We ran mBEEF on Ag<sub>2</sub>Cu<sub>7</sub> (space group P-31m) (in the Ni<sub>2</sub>Cu<sub>7</sub> lattice) and found that its DOS within ~0.2 eV of E<sub>F</sub> is 0.246 states/eV per atom.